Relaxed structures from a DFT study of these cases:
- an As dangling bond (backed by one As, one Ga and one In) with added S near the interface of Al2O3 on As-terminated In0.5Ga0.5As(001)
- an As dangling bond (backed by one As, one Ga and one In) near the interface of Al2O3 on As-terminated In0.5Ga0.5As(001)

They can include metastable forms and reference structures, such as a clean host or a free molecule. Learned potentials proposed many of the starting structures, and made any amorphous part.

A periodic cell (Al58As56Ga24H3In24O81S, net moment 1 μB), relaxed in r2SCAN:
247
Lattice="11.849 0 0 0 11.7451 0 -0.5169 -0.4714 31.2563" pbc="T T T"
As 0.933 0.721 0.208
As 4.14 4.69 0.197
As 8.114 7.725 0.249
As 7.964 2.074 0.256
As 10.626 4.785 0.386
H 5.245 5.708 0.434
As 0.646 6.458 0.492
As 3.459 9.326 0.628
As 9.595 9.681 0.645
In 11.786 2.718 1.562
In 5.777 8.692 1.555
Ga 2.632 11.435 1.603
Ga 8.514 -0.02 1.744
In 5.707 2.906 1.681
Ga 8.99 5.902 1.844
Ga 2.605 5.675 1.891
In 11.676 8.566 1.884
As 4.088 1.267 3.007
As 10.071 1.35 3.112
As 7.369 4.383 3.108
As 4.164 7.151 3.172
As 7.239 10.143 3.202
As 1.402 4.077 3.289
As 1.375 10.093 3.299
As 10.113 7.242 3.508
Ga 8.666 2.79 4.57
In 5.631 11.62 4.635
Ga 2.823 2.679 4.668
In 5.686 5.673 4.685
Ga 2.785 8.591 4.666
In 11.561 11.57 4.667
In 11.696 5.597 4.768
Ga 8.623 8.706 4.757
As 1.395 1.246 6.117
As 7.298 1.316 6.07
As 9.999 4.183 6.15
As 4.101 10.101 6.132
As 4.142 4.154 6.157
As 1.433 7.132 6.159
As 7.255 7.184 6.152
As 10.003 10.133 6.195
In 5.731 2.714 7.636
In 11.643 2.722 7.588
Ga 2.764 5.64 7.598
Ga 8.64 5.701 7.583
In 5.68 8.647 7.641
In 11.629 8.598 7.591
Ga 2.726 11.527 7.607
Ga 8.631 11.606 7.596
As 4.108 1.237 9.078
As 10.023 1.279 9.057
As 1.378 4.2 9.064
As 7.295 4.239 9.075
As 4.095 7.118 9.065
As 10.01 7.146 9.062
As 1.361 10.069 9.072
As 7.288 10.131 9.083
Ga 2.742 2.716 10.517
Ga 8.675 2.765 10.499
In 11.582 5.639 10.523
Ga 2.702 8.554 10.513
Ga 8.655 8.646 10.528
In 11.612 11.549 10.529
In 5.671 5.67 10.566
In 5.696 11.55 10.605
As 1.349 1.291 11.987
As 7.318 1.354 11.997
As 10.038 4.14 12.024
As 4.091 4.154 12.023
As 1.312 7.101 11.988
As 7.293 7.155 11.985
As 4.081 9.995 11.964
As 10.027 10.105 12.016
Ga 8.713 -0.076 13.447
Ga 2.631 5.574 13.432
Ga 8.642 5.638 13.396
Ga 2.709 11.491 13.353
In 5.673 8.568 13.494
In 11.605 8.6 13.477
In -0.214 2.707 13.567
In 5.748 2.771 13.554
As 4.078 1.184 14.79
As 4.013 6.994 14.84
As 7.252 10.253 14.781
As 9.926 7.11 14.866
As 1.331 10.134 14.878
As 7.287 4.358 15.039
As 10.08 1.272 15.116
As 1.352 4.157 15.092
Ga 8.454 8.647 16.142
Ga 2.848 8.701 16.173
Ga 2.717 2.437 16.417
Ga 8.679 2.877 16.442
In 11.548 5.761 16.416
In 5.552 11.49 16.39
In 5.459 5.621 16.559
In -0.185 11.448 16.659
As 6.447 7.891 17.506
S 1.403 7.332 17.557
H 8.403 0.287 17.726
As 4.515 3.434 17.745
As 2.048 0.496 17.801
As 7.299 1.328 17.768
As 4.551 9.517 17.812
As 9.992 9.655 17.782
As 10.01 4.535 18.232
As 11.443 8.103 18.768
Al 3.029 4 19.445
O 9.727 -0.096 19.75
O 1.438 4.716 19.775
O 6.901 5.929 19.81
Al -0.138 3.838 19.88
Al 6.941 7.895 19.895
O 0.06 2.062 19.987
Al 8.656 5.753 19.971
Al 1.596 1.107 20.092
O 6.976 9.677 20.118
Al 7.532 1.782 20.196
O 4.635 0.389 20.305
O 8.764 7.53 20.419
Al 8.457 10.684 20.368
Al 10.465 1.184 20.535
O 9.174 2.442 20.524
O 3.861 5.216 20.539
O 2.792 2.52 20.616
Al 4.548 2.008 20.736
O 6.155 2.828 20.706
Al 5.758 10.899 20.697
O 7.266 0.192 20.948
Al 5.509 5.8 20.874
Al 2.172 5.91 21.033
O 5.5 7.57 21.087
O 1.175 -0.049 21.315
O 2.686 7.58 21.422
O 11.176 3.945 21.611
O 8.765 5.021 21.607
O 0.442 6.45 21.625
Al 9.892 8.29 21.661
O 9.192 9.931 21.815
O -0.264 8.951 21.913
Al 9.372 3.4 22.04
Al 4.195 8.378 22.015
O 4.812 10.091 22.033
O 10.53 0.846 22.301
O 6.268 5.181 22.404
Al 1.135 7.912 22.408
Al 0.704 10.461 22.397
O 4.448 2.707 22.482
Al 6.217 3.377 22.455
O 2.044 4.818 22.499
Al 0.242 5.049 22.648
O 7.84 2.611 22.657
Al 2.76 3.256 22.768
Al 7.953 5.962 22.92
O 9.338 7.204 22.985
O 1.996 9.46 23.047
Al 9.775 10.933 23.16
O 1.28 2.485 23.331
Al 11.447 1.922 23.373
Al 4.843 11.028 23.595
O 5.936 0.799 23.731
O 10.139 3.081 23.702
O 4.157 7.774 23.722
O 11.44 10.814 23.812
O 8.52 0.072 24.006
Al 7.52 1.526 24.014
O 3.58 0.563 24.126
O 1.294 7.355 24.107
O 7.136 7.132 24.214
O 6.147 3.199 24.309
O -0.35 5.23 24.336
Al 4.684 1.987 24.436
O 8.343 4.918 24.392
O 6.189 10.068 24.383
O 9.108 9.482 24.502
O 3.276 3.344 24.625
Al 8.864 7.765 24.615
Al 2.64 8.619 24.572
Al 5.448 7.237 24.787
Al 9.995 4.377 24.925
O 3.823 10.017 24.86
O 0 1.46 25.046
Al 7.781 10.492 24.958
Al 6.718 4.661 25.114
Al 1.569 2.435 25.229
O 5.166 5.532 25.274
Al 0.871 6.139 25.333
Al -0.099 -0.239 25.401
Al 3.064 -0.256 25.678
O 7.944 1.707 25.809
Al 3.655 4.661 25.816
O 9.627 7 25.949
O 1.394 10.778 25.922
O 2.528 5.944 25.952
Al 5.379 9.898 26
O 2.502 1.341 26.295
O 4.99 1.999 26.263
O 1.034 3.73 26.257
O 5.381 8.139 26.322
O 2.295 8.481 26.331
O 10.352 0.073 26.49
O 9.898 3.511 26.463
Al 9.579 1.714 26.599
O 7.176 10.299 26.599
Al 6.603 2.356 26.775
O 6.854 4.121 26.759
O 0.347 6.749 26.922
O 4.461 11.149 26.892
Al 10.628 7.587 27.246
O 11.19 9.285 27.267
Al 1.184 9.591 27.338
Al 3.553 2.07 27.542
O 3.571 3.891 27.456
Al 2.201 7.022 27.486
Al 1.151 3.689 27.993
Al 10.675 10.86 27.997
Al 5.256 7.657 28.053
Al 9.738 3.74 28.322
O 3.886 6.562 28.26
Al 7.746 10.049 28.263
O 9.428 1.962 28.375
O 6.947 2.056 28.442
Al 6.798 4.877 28.351
O 6.636 6.613 28.414
O 8.455 8.49 28.368
O 0.522 11.165 28.362
O 1.902 2.165 28.631
O -0.448 4.138 28.692
O 1.735 5.33 28.705
O 1.813 8.481 28.664
O 9.102 11.141 28.739
Al 4.798 11.248 28.657
O 8.506 4.947 28.76
O 10.383 6.788 28.834
O 4.747 9.191 28.795
O 4.503 1.37 28.905
Al 3.668 4.923 28.982
O 6.595 11.199 29.014
Al 8.48 6.884 29.092
Al 8.048 0.834 29.216
O 5.471 4.135 29.234
O 3.025 11.071 29.206
Al -0.032 5.775 29.329
Al 1.598 0.489 29.356
Al 3.099 9.304 29.592
Al 5.713 2.387 29.714
H 9.508 9.421 30.475

A periodic cell (Al58As56Ga24H3In24O81S, charge -1), relaxed in r2SCAN:
247
Lattice="11.849 0 0 0 11.7451 0 -0.5169 -0.4714 31.2563" pbc="T T T"
As 0.938 0.738 0.202
As 7.955 2.075 0.23
As 4.142 4.703 0.19
As 8.109 7.729 0.24
As 10.624 4.798 0.384
H 5.246 5.724 0.42
As 0.645 6.47 0.477
As 3.456 9.34 0.626
As 9.588 9.688 0.641
In 11.784 2.732 1.566
In 5.771 8.701 1.563
Ga 2.63 11.45 1.604
Ga 8.509 -0.009 1.743
In 5.707 2.921 1.675
Ga 8.986 5.915 1.844
Ga 2.603 5.69 1.886
In 11.674 8.577 1.881
As 4.085 1.285 3.01
As 10.063 1.364 3.117
As 7.364 4.396 3.112
As 4.155 7.165 3.183
As 7.231 10.159 3.207
As 1.396 4.098 3.294
As 1.367 10.109 3.302
As 10.107 7.259 3.509
Ga 8.659 2.806 4.585
In 5.623 11.638 4.646
Ga 2.816 2.699 4.678
In 5.679 5.686 4.699
Ga 2.773 8.61 4.683
In 11.554 11.585 4.682
In 11.686 5.616 4.78
Ga 8.618 8.723 4.768
As 1.386 1.269 6.129
As 7.284 1.336 6.087
As 4.09 10.124 6.148
As 4.13 4.172 6.174
As 9.988 4.203 6.165
As 1.413 7.156 6.177
As 7.246 7.203 6.164
As 9.993 10.15 6.212
In 11.633 2.744 7.613
Ga 2.743 5.66 7.619
Ga 8.627 5.722 7.611
In 11.615 8.622 7.632
Ga 2.717 11.555 7.634
Ga 8.617 11.623 7.62
In 5.716 2.731 7.666
In 5.673 8.669 7.662
As 4.091 1.263 9.119
As 10.009 1.299 9.074
As 1.362 4.222 9.094
As 7.275 4.264 9.1
As 4.07 7.147 9.073
As 9.991 7.165 9.098
As 1.349 10.105 9.102
As 7.274 10.153 9.11
Ga 8.662 2.784 10.526
Ga 2.692 8.585 10.548
In 11.6 -0.157 10.572
Ga 2.72 2.744 10.575
In 5.629 5.695 10.585
In 11.568 5.659 10.57
Ga 8.635 8.67 10.577
In 5.679 11.565 10.65
As 7.308 1.375 12.021
As 1.304 7.135 12.014
As 7.226 7.187 12.004
As 4.064 10.014 12.015
As 10.033 10.123 12.049
As 1.319 1.33 12.053
As 4.057 4.205 12.075
As 10.017 4.153 12.058
Ga 8.573 5.651 13.387
Ga 2.668 11.494 13.415
Ga 8.722 -0.046 13.477
Ga 2.606 5.641 13.514
In 11.606 8.613 13.537
In 5.723 2.794 13.575
In 5.631 8.58 13.587
In 11.621 2.763 13.664
As 4.035 1.228 14.808
As 9.859 7.116 14.815
As 7.276 10.266 14.793
As 3.938 7.06 14.975
As 1.344 10.11 14.975
As 7.273 4.356 15.057
As 10.095 1.254 15.17
As 1.293 4.288 15.191
Ga 8.553 8.714 16.178
In 5.574 -0.198 16.356
Ga 2.675 2.512 16.443
Ga 2.86 8.783 16.445
Ga 8.68 2.867 16.464
In 11.402 5.875 16.51
In 5.468 5.652 16.583
In -0.212 11.362 16.768
As 6.546 7.9 17.489
H 8.363 0.259 17.69
As 7.285 1.327 17.745
As 2.045 0.551 17.791
As 4.529 3.439 17.753
As 10.055 9.526 17.928
As 4.761 9.591 17.86
As 9.923 4.419 18.2
As -0.295 7.635 18.463
S 1.812 8.354 18.463
Al 3.017 3.989 19.433
O 9.698 -0.072 19.706
O 1.421 4.711 19.733
Al -0.16 3.826 19.837
O 6.875 5.877 19.788
Al 8.628 5.678 19.935
Al 6.961 7.846 19.883
O 0.059 2.054 19.989
Al 1.599 1.103 20.089
O 7 9.612 20.134
Al 7.537 1.736 20.162
O 4.611 0.376 20.318
Al 8.473 10.636 20.31
O 8.762 7.453 20.393
Al 10.459 1.173 20.516
O 9.162 2.414 20.527
O 3.847 5.2 20.526
Al 5.733 10.842 20.605
Al 4.56 2 20.716
O 2.786 2.529 20.654
O 6.175 2.799 20.698
O 7.252 0.14 20.883
Al 5.497 5.77 20.864
Al 2.159 5.915 20.997
O 5.512 7.534 21.083
O 1.184 -0.045 21.317
O 2.708 7.541 21.479
O 11.163 3.946 21.575
O 8.748 4.984 21.588
O 0.441 6.443 21.618
Al 9.925 8.245 21.579
O -0.234 8.932 21.843
O 9.227 9.896 21.764
Al 9.371 3.377 22.023
Al 4.218 8.35 22.009
O 4.812 10.064 22.001
O 10.533 0.812 22.278
Al 6.232 3.355 22.442
O 6.267 5.16 22.398
Al 1.145 7.897 22.4
Al 0.708 10.438 22.361
O 4.464 2.692 22.472
O 2.036 4.795 22.46
Al 0.242 5.029 22.617
O 7.848 2.592 22.665
Al 2.754 3.224 22.684
Al 7.962 5.948 22.886
O 9.356 7.186 22.945
O 1.987 9.452 23.05
Al 9.777 10.895 23.119
Al 11.458 1.888 23.34
O 1.284 2.466 23.3
Al 4.848 11.013 23.552
O 5.94 0.779 23.725
O 10.157 3.054 23.676
O 4.173 7.768 23.727
O 11.44 10.779 23.785
O 8.527 0.041 23.975
Al 7.528 1.492 23.995
O 3.581 0.55 24.098
O 1.293 7.346 24.106
O 7.152 7.112 24.197
O 6.147 3.188 24.302
O -0.344 5.21 24.313
Al 4.681 1.98 24.403
O 8.358 4.903 24.368
O 6.189 10.043 24.354
O 9.114 9.459 24.471
O 3.271 3.331 24.598
Al 8.887 7.742 24.573
Al 2.647 8.607 24.555
Al 5.466 7.229 24.778
O 3.828 10.01 24.841
Al 10.005 4.35 24.891
Al 7.783 10.463 24.924
O 0.012 1.436 25.017
Al 6.728 4.655 25.084
Al 1.581 2.427 25.191
O 5.176 5.524 25.265
Al 0.877 6.113 25.314
Al -0.095 -0.263 25.366
Al 3.067 -0.265 25.649
O 7.954 1.685 25.787
Al 3.662 4.645 25.785
O 2.535 5.928 25.939
O 9.638 6.995 25.926
O 1.396 10.766 25.912
Al 5.379 9.891 25.971
O 4.99 1.986 26.241
O 1.032 3.714 26.232
O 2.504 1.33 26.27
O 5.394 8.133 26.314
O 2.307 8.473 26.321
O 9.904 3.493 26.436
O 10.364 0.057 26.467
Al 9.587 1.695 26.572
O 7.18 10.294 26.57
Al 6.607 2.348 26.736
O 6.867 4.111 26.734
O 0.358 6.73 26.908
O 4.461 11.135 26.875
Al 10.642 7.571 27.221
O 11.197 9.269 27.252
Al 1.192 9.582 27.323
O 3.573 3.879 27.433
Al 3.557 2.058 27.512
Al 2.209 7.013 27.464
Al 1.151 3.674 27.968
Al 5.259 7.648 28.04
Al 10.679 10.847 27.973
O 3.888 6.553 28.247
Al 7.745 10.043 28.234
O 9.43 1.951 28.349
Al 9.738 3.729 28.287
Al 6.801 4.862 28.327
O 6.948 2.045 28.408
O 6.637 6.598 28.403
O 8.443 8.483 28.361
O 0.522 11.15 28.358
O 1.902 2.152 28.61
Al 4.797 11.236 28.636
O -0.45 4.127 28.671
O 8.509 4.933 28.742
O 1.738 5.308 28.693
O 1.816 8.468 28.653
O 9.104 11.132 28.713
O 10.383 6.779 28.812
O 4.747 9.179 28.791
O 4.501 1.359 28.884
Al 3.667 4.909 28.959
O 6.596 11.191 28.99
Al 8.479 6.874 29.074
Al 8.05 0.827 29.186
O 5.472 4.12 29.213
O 3.025 11.061 29.193
Al 1.599 0.481 29.34
Al -0.031 5.762 29.309
Al 3.099 9.295 29.583
Al 5.718 2.373 29.682
H 9.496 9.434 30.471

A periodic cell (Al58As56Ga24H3In24O81S, charge -1), relaxed in r2SCAN:
247
Lattice="11.849 0 0 0 11.7451 0 -0.5169 -0.4714 31.2563" pbc="T T T"
As 0.95 0.739 0.191
As 7.975 2.082 0.23
As 4.156 4.697 0.189
As 8.108 7.718 0.232
As 10.615 4.776 0.369
H 5.258 5.713 0.449
As 0.633 6.452 0.458
As 3.461 9.338 0.624
As 9.582 9.674 0.644
In 11.775 2.717 1.56
In 5.768 8.685 1.564
Ga 2.625 11.44 1.605
Ga 8.505 -0.022 1.736
In 5.702 2.904 1.668
Ga 8.979 5.896 1.831
Ga 2.592 5.675 1.868
In 11.665 8.551 1.874
As 4.074 1.272 3.009
As 10.053 1.349 3.112
As 7.352 4.38 3.106
As 4.137 7.147 3.173
As 7.221 10.147 3.204
As 1.384 4.085 3.284
As 1.35 10.091 3.292
As 10.093 7.238 3.504
Ga 8.639 2.786 4.576
In 5.601 11.612 4.643
Ga 2.794 2.68 4.671
In 5.654 5.66 4.687
Ga 2.751 8.587 4.672
In 11.53 11.559 4.672
In 11.667 5.591 4.774
Ga 8.596 8.7 4.76
As 1.357 1.247 6.119
As 7.261 1.316 6.078
As 4.06 10.098 6.14
As 4.104 4.152 6.168
As 9.964 4.181 6.158
As 1.393 7.132 6.17
As 7.215 7.181 6.153
As 9.964 10.13 6.205
In 11.598 2.713 7.606
Ga 2.717 5.635 7.617
Ga 8.592 5.696 7.597
In 11.581 8.593 7.613
Ga 2.677 11.523 7.621
Ga 8.582 11.599 7.614
In 5.684 2.704 7.655
In 5.634 8.637 7.654
As 4.052 1.23 9.095
As 9.971 1.273 9.073
As 1.325 4.196 9.084
As 7.241 4.238 9.09
As 4.042 7.115 9.083
As 9.947 7.148 9.079
As 1.306 10.071 9.091
As 7.226 10.13 9.1
Ga 2.68 2.703 10.55
Ga 8.615 2.756 10.522
In 11.519 5.639 10.542
Ga 2.641 8.548 10.542
In 5.611 5.663 10.594
Ga 8.584 8.643 10.559
In 5.62 11.533 10.64
In 11.55 11.544 10.564
As 1.284 1.282 12.026
As 7.246 1.344 12.012
As 9.971 4.142 12.037
As 4.022 4.152 12.047
As 1.239 7.103 12.01
As 7.208 7.163 12.02
As 4 9.985 12.01
As 9.956 10.1 12.041
Ga 8.571 5.639 13.415
Ga 2.61 11.458 13.425
Ga 8.632 -0.082 13.483
Ga 2.551 5.568 13.463
In 11.533 8.602 13.521
In 11.573 2.723 13.598
In 5.672 2.754 13.582
In 5.576 8.556 13.567
As 3.999 1.169 14.82
As 7.185 10.231 14.826
As 3.88 6.994 14.903
As 9.85 7.099 14.889
As 7.205 4.363 15.046
As 1.207 10.128 14.978
As 10.008 1.282 15.113
As 1.27 4.183 15.134
Ga 8.367 8.599 16.203
Ga 2.672 8.652 16.308
Ga 2.618 2.426 16.441
Ga 8.616 2.881 16.428
In 5.468 11.465 16.428
In 11.472 5.804 16.491
In 5.361 5.596 16.578
In 11.47 11.43 16.778
As 6.326 7.862 17.517
H 8.35 0.276 17.68
As 4.463 3.387 17.747
As 1.941 0.482 17.803
As 7.252 1.323 17.753
S 1.166 7.37 17.75
As 4.447 9.5 17.852
As 9.789 9.657 17.864
As 9.969 4.498 18.227
As -0.235 8.686 19.084
Al 3.017 3.988 19.462
O 9.774 -0.028 19.696
O 6.827 5.847 19.747
O 1.434 4.716 19.781
Al -0.145 3.853 19.873
Al 8.579 5.708 19.923
Al 6.908 7.881 19.883
O 0.093 2.088 20.023
Al 1.609 1.103 20.115
O 6.969 9.66 20.08
Al 7.57 1.754 20.173
Al 8.533 10.629 20.208
O 4.679 0.379 20.311
O 8.647 7.46 20.401
Al 10.487 1.213 20.536
O 9.19 2.454 20.515
O 3.849 5.204 20.543
Al 4.582 2 20.726
O 2.81 2.516 20.652
O 6.193 2.804 20.704
Al 5.818 10.895 20.696
O 7.341 0.154 20.897
Al 5.497 5.781 20.871
Al 2.174 5.918 21.034
O 5.504 7.549 21.088
O 1.261 -0.026 21.376
O 2.716 7.574 21.45
Al 10.023 8.23 21.447
O 11.168 3.989 21.597
O 8.737 4.988 21.559
O 0.472 6.475 21.644
O 9.289 9.888 21.678
Al 9.391 3.404 22.026
Al 4.223 8.382 22.021
O -0.197 8.975 22.033
O 4.856 10.088 22.033
O 10.562 0.846 22.281
Al 6.257 3.375 22.443
O 6.281 5.181 22.399
Al 0.787 10.466 22.432
O 4.481 2.696 22.479
O 2.042 4.793 22.489
Al 1.18 7.914 22.459
Al 0.249 5.063 22.639
O 7.873 2.605 22.659
Al 2.772 3.227 22.722
Al 7.995 5.99 22.85
O 9.43 7.183 22.88
O 2.075 9.455 23.088
Al 9.829 10.851 23.082
O 1.31 2.447 23.345
Al -0.382 1.889 23.383
Al 4.89 11.023 23.585
O 5.983 0.792 23.722
O 10.174 3.075 23.686
O 4.22 7.778 23.732
O -0.355 10.875 23.809
O 8.58 0.031 23.943
Al 7.587 1.478 23.971
O 3.628 0.56 24.117
O 1.363 7.329 24.144
O 7.215 7.167 24.152
O 6.168 3.212 24.297
O 8.387 4.94 24.349
O -0.313 5.224 24.336
Al 4.725 1.995 24.405
O 9.185 9.474 24.419
O 6.243 10.056 24.367
Al 8.979 7.754 24.503
O 3.309 3.357 24.611
Al 2.713 8.602 24.588
Al 5.541 7.265 24.767
Al 10.025 4.381 24.893
O 3.884 10.022 24.872
Al 7.85 10.464 24.914
O -0.005 1.506 25.098
Al 6.771 4.666 25.073
Al 1.605 2.463 25.219
O 5.24 5.561 25.265
Al 0.938 6.077 25.35
Al -0.059 -0.217 25.403
Al 3.111 -0.247 25.667
O 8.011 1.698 25.763
Al 3.73 4.673 25.791
O 9.701 7.027 25.887
O 1.437 10.796 25.927
O 2.608 5.956 25.968
Al 5.442 9.915 25.988
O 5.037 1.999 26.241
O 1.086 3.784 26.239
O 2.54 1.358 26.277
O 5.454 8.155 26.318
O 2.353 8.498 26.346
O 9.937 3.526 26.438
O 10.383 0.05 26.485
Al 9.652 1.716 26.553
O 7.252 10.318 26.567
Al 6.663 2.353 26.72
O 6.911 4.119 26.724
O 0.408 6.728 26.937
O 4.514 11.162 26.887
Al 10.687 7.583 27.202
O 11.241 9.28 27.264
Al 1.232 9.603 27.337
O 3.631 3.899 27.438
Al 3.609 2.08 27.513
Al 2.264 7.036 27.483
Al 1.199 3.703 27.981
Al 5.31 7.668 28.043
Al 10.715 10.854 27.991
Al 7.789 10.066 28.241
O 9.481 1.964 28.337
Al 9.78 3.744 28.287
Al 6.843 4.869 28.317
O 3.938 6.576 28.27
O 6.996 2.06 28.397
O 6.681 6.604 28.39
O 8.463 8.5 28.371
O 0.56 11.169 28.362
O 1.941 2.175 28.612
Al 4.839 11.258 28.646
O -0.408 4.152 28.667
O 8.548 4.945 28.736
O 1.791 5.326 28.706
O 1.853 8.486 28.669
O 9.148 11.143 28.742
O 10.408 6.798 28.794
O 4.789 9.198 28.796
O 4.543 1.379 28.889
Al 3.718 4.927 28.968
O 6.637 11.212 28.989
Al 8.509 6.886 29.064
Al 8.101 0.849 29.183
O 5.521 4.137 29.221
O 3.066 11.081 29.201
Al 1.637 0.501 29.344
Al 0.01 5.799 29.275
Al 3.141 9.313 29.59
Al 5.768 2.388 29.676
H 9.491 9.427 30.476

A periodic cell (Al58As56Ga24H3In24O81S, charge +1), relaxed in r2SCAN:
247
Lattice="11.849 0 0 0 11.7451 0 -0.5169 -0.4714 31.2563" pbc="T T T"
As 0.923 0.708 0.209
As 4.141 4.692 0.212
As 7.975 2.066 0.27
As 8.115 7.725 0.251
As 10.625 4.784 0.398
H 5.248 5.707 0.451
As 0.646 6.455 0.51
As 3.452 9.315 0.63
As 9.596 9.679 0.649
In 5.776 8.692 1.549
In 11.786 2.711 1.561
Ga 2.628 11.427 1.599
Ga 8.514 -0.026 1.75
In 5.709 2.897 1.681
Ga 8.986 5.9 1.847
Ga 2.605 5.673 1.903
In 11.673 8.566 1.888
As 4.084 1.263 3.002
As 10.071 1.346 3.115
As 7.366 4.379 3.107
As 4.164 7.154 3.175
As 7.235 10.137 3.204
As 1.398 4.07 3.292
As 1.374 10.091 3.301
As 10.109 7.242 3.51
Ga 8.665 2.788 4.563
In 5.627 11.618 4.626
Ga 2.824 2.674 4.662
In 5.684 5.671 4.677
Ga 2.783 8.591 4.663
In 11.56 11.567 4.663
In 11.692 5.595 4.76
Ga 8.618 8.703 4.753
As 1.397 1.243 6.113
As 7.294 1.313 6.064
As 9.995 4.182 6.145
As 4.098 10.104 6.129
As 4.14 4.154 6.151
As 1.428 7.131 6.154
As 7.253 7.177 6.15
As 10.001 10.129 6.19
In 5.731 2.716 7.622
In 11.644 2.723 7.57
Ga 2.761 5.641 7.582
Ga 8.636 5.694 7.575
In 5.678 8.647 7.623
In 11.627 8.599 7.581
Ga 2.726 11.529 7.6
Ga 8.629 11.603 7.58
As 10.024 1.278 9.038
As 4.09 7.122 9.049
As 4.107 1.245 9.073
As 1.379 4.199 9.051
As 7.293 4.232 9.075
As 10.007 7.14 9.055
As 1.355 10.075 9.066
As 7.287 10.129 9.069
Ga 2.743 2.728 10.504
Ga 8.68 2.75 10.481
In 11.582 5.631 10.501
In 5.659 5.671 10.542
Ga 2.701 8.56 10.488
Ga 8.648 8.64 10.501
In 11.615 11.568 10.514
In 5.702 11.556 10.58
As 4.075 10.012 11.938
As 1.341 1.318 11.987
As 7.327 1.346 11.995
As 10.042 4.122 12.009
As 4.087 4.164 12.021
As 1.312 7.101 11.962
As 7.28 7.157 11.965
As 10.025 10.107 11.985
Ga 8.629 5.617 13.341
Ga 2.723 11.524 13.317
Ga 8.709 -0.112 13.425
Ga 2.617 5.585 13.414
In 11.603 8.603 13.423
In 5.757 2.778 13.53
In 5.66 8.583 13.455
In -0.203 2.732 13.587
As 4.091 1.199 14.773
As 3.999 7.014 14.812
As 9.927 7.088 14.79
As 1.342 10.131 14.821
As 7.231 10.255 14.779
As 7.303 4.36 15.017
As 10.056 1.271 15.123
As 1.332 4.225 15.123
Ga 8.385 8.528 16.029
Ga 2.881 8.738 16.135
In 5.558 -0.224 16.403
Ga 2.752 2.509 16.375
In 11.495 5.823 16.449
Ga 8.667 2.9 16.466
In 5.457 5.632 16.498
In -0.06 -0.182 16.566
S 1.169 7.613 17.541
As 6.426 7.885 17.512
As 4.551 3.48 17.702
H 8.406 0.316 17.765
As 2.134 0.531 17.777
As 7.299 1.36 17.796
As 4.553 9.529 17.797
As 9.623 9.53 17.853
As 10.029 4.562 18.261
As -0.032 9.263 18.546
Al 3.072 3.996 19.43
O 9.871 -0.137 19.752
O 1.48 4.727 19.754
O 6.932 5.945 19.824
Al -0.098 3.855 19.885
Al 6.965 7.895 19.909
O 0.092 2.08 19.959
Al 8.683 5.759 19.995
Al 1.619 1.117 20.064
O 7.003 9.671 20.129
Al 7.535 1.807 20.23
O 4.693 0.371 20.337
Al 8.525 10.676 20.299
O 8.824 7.537 20.402
Al 10.507 1.199 20.536
O 9.195 2.438 20.521
O 2.839 2.487 20.493
O 3.888 5.213 20.533
O 6.133 2.822 20.729
Al 5.825 10.897 20.743
Al 4.54 1.976 20.796
O 7.346 0.187 20.918
Al 5.529 5.804 20.878
Al 2.201 5.907 21.024
O 5.519 7.574 21.088
O 1.186 -0.039 21.285
O 2.709 7.58 21.405
O 11.205 3.942 21.615
O 8.783 5.022 21.625
O 0.456 6.453 21.588
Al 9.893 8.301 21.685
O 9.209 9.944 21.799
O -0.245 8.943 21.85
Al 9.388 3.397 22.047
Al 4.214 8.38 22.021
O 4.846 10.086 22.052
O 10.551 0.881 22.306
O 6.276 5.182 22.408
Al 1.154 7.917 22.379
Al 0.713 10.466 22.367
O 4.413 2.73 22.499
Al 6.211 3.383 22.472
O 2.057 4.846 22.509
O 7.843 2.614 22.648
Al 0.248 5.073 22.647
Al 2.781 3.329 22.913
Al 7.956 5.958 22.94
O 9.34 7.208 22.993
O 2.005 9.467 23.021
Al 9.778 10.962 23.135
Al -0.387 1.952 23.386
O 1.299 2.515 23.376
Al 4.851 11.033 23.608
O 5.94 0.817 23.7
O 10.147 3.102 23.712
O 4.163 7.771 23.723
O 11.442 10.801 23.781
O 8.529 0.082 24.002
Al 7.527 1.534 24.015
O 3.594 0.567 24.15
O 1.295 7.368 24.081
O 7.138 7.139 24.216
O 6.149 3.203 24.315
O -0.34 5.244 24.337
O 8.341 4.918 24.409
O 6.201 10.098 24.4
Al 4.699 1.98 24.47
O 9.115 9.485 24.499
Al 8.864 7.771 24.626
Al 2.643 8.63 24.564
O 3.3 3.358 24.685
Al 5.452 7.239 24.796
Al 10.001 4.396 24.944
O 3.83 10.015 24.86
O -0.001 1.438 25.044
Al 7.801 10.502 24.972
Al 6.722 4.656 25.14
Al 1.553 2.41 25.281
O 5.175 5.537 25.295
Al 0.865 6.18 25.328
Al -0.109 -0.266 25.384
Al 3.07 -0.266 25.693
O 7.947 1.706 25.811
Al 3.668 4.679 25.867
O 9.634 6.99 25.947
O 1.393 10.767 25.906
O 2.512 5.936 25.953
Al 5.396 9.9 26.012
O 2.511 1.326 26.321
O 5.005 1.987 26.284
O 1.018 3.698 26.297
O 5.389 8.141 26.328
O 2.293 8.473 26.321
O 10.349 0.063 26.482
O 9.899 3.512 26.471
Al 9.586 1.71 26.602
O 7.194 10.294 26.609
Al 6.615 2.345 26.8
O 6.854 4.11 26.78
O 0.343 6.764 26.92
O 4.467 11.138 26.903
Al 10.617 7.59 27.26
O 11.19 9.286 27.263
Al 1.184 9.586 27.332
O 3.579 3.886 27.484
Al 2.193 7.019 27.491
Al 3.558 2.064 27.57
Al 1.147 3.679 28.027
Al 10.684 10.861 27.997
Al 5.256 7.651 28.059
Al 9.74 3.732 28.333
O 3.886 6.552 28.253
Al 7.764 10.036 28.272
O 9.436 1.952 28.377
Al 6.8 4.874 28.371
O 6.639 6.611 28.422
O 8.482 8.475 28.355
O 0.534 11.163 28.355
O 6.959 2.046 28.464
O 1.914 2.159 28.657
O -0.45 4.129 28.721
O 1.73 5.329 28.719
O 1.817 8.48 28.659
O 9.116 11.132 28.749
Al 4.808 11.237 28.671
O 8.509 4.942 28.771
O 10.391 6.78 28.845
O 4.75 9.183 28.805
O 4.517 1.36 28.922
Al 3.668 4.923 29.006
O 6.608 11.183 29.023
Al 8.488 6.876 29.102
Al 8.059 0.82 29.23
O 3.033 11.067 29.218
O 5.479 4.128 29.256
Al 1.603 0.478 29.366
Al -0.035 5.766 29.355
Al 3.099 9.3 29.596
Al 5.722 2.38 29.733
H 9.511 9.42 30.48
